DFT results

MgZnO2 (space group No. 156), +1.6% strain along [0001], no Poisson relaxation by PBE (remark: without LO-TO splitting) => maximum zone-center phonon frequency (no LO-TO splitting) 507 cm^-1